Computed values

When WReO6 in P4/mmm (+3% biaxial strain in the (110) plane) is calculated with PET-MAD-S 1.6 (machine-learned potential), the volume is 14 Å³ per atom.